Compound  Symmetry  System  Method  Remark  off-center displacement of Ge [Å]
monoclinic Ga₂O₃  -  Ge_Ga center, fourfold-coordinated (tetrahedral) Ga site, net charge +1  DFT-r2SCAN  -  0.01
InAs  -  Ge_As center, defect charge of -1  DFT-r2SCAN  -  0.00
zincblende AlP  F-43m  Ge_P center, defect charge of -1  DFT-r2SCAN  -  0.00
4H-SiC  -  Ge_C center, 4H polytype, carbon h site, +1 charge state with 1 unpaired spin  DFT-r2SCAN  rough, as its electronic state depends on the k-points  0.04
wurtzite AlN  P63mc  Ge on Al's site, charge +1  DFT-r2SCAN  -  0.00
InP  -  Ge_P center, defect charge of -1  DFT-r2SCAN  -  0.00